Computed values

Formula  Space group  System  Theory  Remark  Result
nitrogen substituting for oxygen together with added hydrogen near the amorphous Al2O3/amorphous In3GaZn2O8 interface  -  6.9 angstroms inside the In3GaZn2O8 (amorphous) from interface 1  HSE06  one site in one model; its depth differs with its charge  net spin magnetic moment in charge state +2 0.00 μ_B
Ti  P63/mmc  suspended 1.02 nm diameter [10-10]-oriented nanowire, periodic cell of 24 atoms, current parallel to the wire, at 300 K  PBEsol on rescaled r2SCAN geometries  not checked against measurements  ballistic conductance Gb with EF shifted by -0.2 eV 4.31 G₀; ballistic conductance Gb with EF shifted by -0.1 eV 5.56 G₀; ballistic conductance Gb with EF shifted by +0.1 eV 4.19 G₀; ballistic conductance Gb with EF shifted by +0.2 eV 3.76 G₀
the reaction CCHCHCCHC* → CCHCHC* + CHC* on Al/Ru-terminated RuAl(110)  -  -  rev-vdW-DF2  -  transition-state C–C bond length for the bond being broken 1.95 angstrom; imaginary frequency of the transition state (magnitude, rigid slab) 427 cm⁻¹; net atomic Bader charges summed over the adsorbate in the transition state -2.38 e; change in forward activation energy on including zero-point energy -0.09 eV
SnF4(001)  -  reaction Sn* + 4 F* + 2 THF(g) → Sn vacancy + SnF4(THF)2(g) at a top Sn atom (originally bonded to 6 F), 1.65 nm² slab cell  rev-vdW-DF2//r2SCAN+rVV10  not checked against measurements  net reaction energy per atom removed 1.44 eV
a Ga dangling bond (backed by three N) near the interface of HfO2 on GaN(0001)  -  0.7 Å into the GaN from interface 1, the Ga face, (0001), of GaN against HfO2, total charge 0, reaction: Ga• + NH3 → Ga-NH2 + H  r2SCAN + harmonic transition-state theory  one path at one site in one model; the released atom ends up bonded, not free; the products have a lower arrangement; the end differs between HSE06 and r2SCAN; only H's modes are counted, with one too many at the saddle; no tunnelling; not checked against measurements  deuterium kinetic isotope effect (kH/kD) for the backward reaction at 125 °C 0.9; deuterium kinetic isotope effect (kH/kD) for the backward reaction at 400 °C 1.0
XeF2 adsorbed on hydroxylated bixbyite In2O3(111), with 3.4 bridging OH per nm²  -  coverage 0.56 per nm², intact  r2SCAN+rVV10  at best metastable, as a reacted form is lower in r2SCAN+rVV10  shortest bond from adsorbate F to surface In 2.42 angstrom; largest Δd(Xe-F) on adsorption 0.049 angstrom
cleavage of the Zr–O bond by H3PO4 in water for the Zr(OH)3-OZr(OH)3 cluster model of ZrO2  -  with 2 extra explicit water molecules and 1 M etchant, route where the new group first attaches to the metal  LC-ωPBE-D3(BJ)/SMD//B3LYP-D4  this method missed its lab check; another path, with a much lower barrier, may be taken instead; the metal has fewer neighbors than in many solids, so may react far more easily than its film; the metal may hold too few waters; ωB97M-V's barriers on metals are below measured ones; forms with a further bridge, which can be much lower, were left out  effective activation Gibbs energy at 25 °C (maximum rise above the lowest preceding minimum, reactants included) 48.4 kJ mol⁻¹; base-10 logarithm of the per-bond Eyring rate in s⁻¹ at 25 °C and an etchant concentration of 1 mol L⁻¹ 4.3
Al+V co-substituted Hf0.5Zr0.5O2 with the tetragonal P42/nmc structure (cation-site fractions: 9.38% Al, 9.38% V)  -  cell and ions relaxed to zero stress, single Hf13Zr13Al3V3O64 SQS cell  r2SCAN+rVV10  the tetragonal cell is distorted, and is tetragonal only on average  mean Al charge state from Bader partitioning, positive for electron loss 2.59 e; mean Hf charge state from Bader partitioning, positive for electron loss 2.73 e; mean Zr charge state from Bader partitioning, positive for electron loss 2.69 e; mean V charge state from Bader partitioning, positive for electron loss 2.36 e; mean O charge state from Bader partitioning, positive for electron loss -1.33 e
layered hexagonal (held flat) AlN with Ca on 25% of the cation sites and Sn on 25% of the cation sites  -  stress-free, one quasi-random Al24Ca12Sn12N48 cell  LDA  the same calculation in HSE06 missed its lab check  calculated bandgap energy (counting any defect levels) 0.44 eV
amorphous phase of In-Ga-Zn-O with 3:1:1 cation stoichiometry  -  O atom (bonded to 1 In and 2 Ga; 3.95 Å from the defect) at an O vacancy holding two H (charge +2; as one H on metal and a hydroxyl; the missing O was bonded to 1 In and 2 Ga; nearest metals Ga at 1.9 Å, Ga at 2.2 Å, In at 2.8 Å, In at 3.4 Å and In at 3.5 Å)  HSE06 on r2SCAN geometries  such values missed their lab check; a learned potential made the glass  oxygen-17 quadrupolar coupling C_Q 4.08 MHz
Ga2O3 with an amorphous structure  -  O atom (bonded to 3 Ga; 2.63 Å from the defect) at an O vacancy (charge +2; the missing O was bonded to 3 Ga; nearest metals Ga at 2.3 Å, Ga at 2.3 Å, Ga at 2.5 Å, Ga at 3.1 Å and Ga at 3.1 Å)  HSE06 on r2SCAN geometries  such values missed their lab check; a learned potential made the glass  oxygen-17 quadrupolar coupling C_Q 5.85 MHz
non-crystalline In-Ga oxide of metal composition In:Ga = 1:5  -  H atom (of a hydroxyl; nearest O at 0.972 and 1.96 Å; its O has Ga at 1.87 Å (which has 4 O), Ga at 2.06 Å (5 O)) at interstitial H (charge +1; as a hydroxyl; nearest metals Ga at 2.4 Å, Ga at 2.5 Å, Ga at 2.6 Å, Ga at 2.8 Å and Ga at 3.1 Å)  HSE06 on r2SCAN geometries  such values missed their lab check, which had only other elements; a learned potential made the glass; includes a lasting rearrangement of the glass  ²H C_Q 0.269 MHz; quadrupolar asymmetry 0.07